With optPBE-vdW, we obtain for HfZrS3Se (Cm) a mean atomic volume of 24 Å^3/atom.
With r²SCAN, we obtain for MgYFe$_{4}$ (F$\bar{4}$3m, cubic) a mean atomic volume of 16 Å^3/atom.